Calculated properties

Task: estimate the TASK result for substitutional Mo on the Si site near the interface of amorphous SiO2 on monolayer MoS2 (a-SiO2 side, 6.9 Å from interface 2, site with 4 O nearest neighbors) (remark: one site in one model; the same calculation in HSE06 missed its lab check).
Answer: transition level above valence band of monolayer MoS2 (+1/0) 0.38 eV

Q: What does r²SCAN+rVV10 give for the sulfur-vacancy–fluorine complex near the interface of amorphous-Al2O3-capped monolayer MoS2 (1.5 Å from interface 1, on the MoS2 monolayer side) (remark: one site in one model; the same calculation in HSE06 missed its lab check)?
A: The transition level above valence band of monolayer MoS2 (+1/0) is 1.11 eV and the transition level above valence band of monolayer MoS2 (0/-1) is 1.72 eV.

Task: estimate the TASK result for substitutional S on the O site near the interface of amorphous HfO2 on monolayer MoS2 (a-HfO2 side, 1.2 Å from interface 1, site with 3 Hf nearest neighbors) (remark: one site in one model; the glass itself may hold the carrier; includes a wider rearrangement of the stack; not converged with the cell's size; the same calculation in HSE06 missed its lab check).
Answer: transition level above valence band of monolayer MoS2 (+6/+5) 0.13 eV and transition level above valence band of monolayer MoS2 (+5/+4) 0.23 eV